Task: estimate the DFT-r2SCAN result for Zn$_{3}$CoTi$_{8}$ (space group P4/mmm) (+1.5% shear strain between [110] and [001]).
Answer: ⟨d$_{NN}$⟩ 2.690 Å, distance from zinc to the closest atom in its first coordination shell 2.729 Å and maximum first-shell bond length around zinc 3.000 Å

Q: What does DFT-r2SCAN give for Ga$_{6}$As$_{3}$Sb$_{2}$Bi (space group C2/m) (on the lattice of Sc6As3Sb2Bi)?
A: The ⟨d$_{NN}$⟩ is 2.754 Å and the average Ga-site bond length (6 nearest neighbors) is 2.859 Å.

Task: estimate the DFT-HSE06 result for CdHgZn2Te4 (space group Pm) (+2.4% biaxial strain in the (001) plane, other dimensions held).
Answer: ⟨d$_{NN}$⟩ 2.753 Å, distance from tellurium to the closest atom in its first coordination shell 2.714 Å and maximum first-shell bond length around tellurium 2.890 Å

Q: What does r²SCAN+rVV10 give for Ga2Se2Te (space group R3m) (on the lattice of Sb2Se2Te)?
A: The ⟨d$_{NN}$⟩ is 2.722 Å and the average Ga-site bond length (6 nearest neighbors) is 2.810 Å.

Task: estimate the DFT-HSE06 result for Cu$_{2}$GeSSe$_{2}$ (space group Cmc2$_{1}$) (+3.38% shear strain between [100] and [010]).
Answer: ⟨d$_{NN}$⟩ 2.313 Å, distance from copper to the closest atom in its first coordination shell 2.305 Å and maximum first-shell bond length around copper 2.472 Å

Q: What does DFT-r2SCAN give for Co$_{5}$W (space group Amm2) (on the lattice of WIr5)?
A: The ⟨d$_{NN}$⟩ is 2.532 Å and the average Co-site bond length (12 nearest neighbors) is 2.747 Å.

Q: What does DFT-r2SCAN give for NiLuLiSi (space group F$\bar{4}$3m) (on the lattice of LiScNiSi)?
A: The ⟨d$_{NN}$⟩ is 2.571 Å and the average Lu-site bond length (8 nearest neighbors) is 2.571 Å.

Task: estimate the DFT-HSE06 result for Mg$_{3}$Pb$_{3}$SSe$_{5}$ (space group P3m1) (+3% shear strain between [0001] and [1-100]).
Answer: ⟨d$_{NN}$⟩ 2.797 Å, distance from lead to the closest atom in its first coordination shell 2.943 Å and maximum first-shell bond length around lead 3.083 Å